First-principles data

formula; system; method; remark; result
freestanding Hf0.5Zr0.5O2 membrane with (112) faces and 8 cation layers, derived from the tetragonal P42/nmc polymorph; Miller indices referred to a 3.6 × 3.6 × 5.2 Å cell, alternating Hf and Zr planes, 4 H2O adsorbed per 37 Å² cell on each surface; r2SCAN+rVV10; "not checked against measurements; it may have no barrier to the lower form; only metastable"; "mean bond length in cation layer 1 (counted from the surface, mean of both faces) 2.176 Å; mean bond length in cation layer 2 (counted from the surface, mean of both faces) 2.109 Å; mean bond length in cation layer 3 (counted from the surface, mean of both faces) 2.145 Å; mean bond length in cation layer 4 (counted from the surface, mean of both faces) 2.143 Å"
free-standing (111) slab of cubic (Fm-3m) HfO2 with 5 cation layers; H2O coverage of 4 per 44 Å² on each side; r2SCAN+rVV10; "not checked against measurements; the film left that phase as it relaxed, and what it became depends on the search; some molecules are loosely bound and turn easily; sensitive to the arrangement of H"; "mean bond length in cation layer 1 (counted from the face with the higher vacuum level) 2.116 Å; mean bond length in cation layer 2 (counted from the face with the higher vacuum level) 2.105 Å; mean bond length in cation layer 3 (counted from the face with the higher vacuum level) 2.106 Å; mean bond length in cation layer 4 (counted from the face with the higher vacuum level) 2.103 Å; mean bond length in cation layer 5 (counted from the face with the higher vacuum level) 2.117 Å"
antipolar Pbca ZrO2 (211) slab in vacuum (5 cation layers); hkl for a 10.1 × 5.3 × 5.1 Å cell, ε_biax = -1.5%, bare; r2SCAN+rVV10; not checked against measurements; "mean bond length in cation layer 1 (counted from the surface, mean of both faces) 2.117 Å; mean bond length in cation layer 2 (counted from the surface, mean of both faces) 2.138 Å; mean bond length in cation layer 3 (counted from the surface, mean of both faces) 2.138 Å"
free-standing slab model of the anatase (I41/amd) TiO2 (101) surface containing 5 cation layers; zero adsorbate coverage; r2SCAN+rVV10; not checked against measurements; "mean bond length in cation layer 1 (counted from the surface, mean of both faces) 1.918 Å; mean bond length in cation layer 2 (counted from the surface, mean of both faces) 1.943 Å; mean bond length in cation layer 3 (counted from the surface, mean of both faces) 1.943 Å"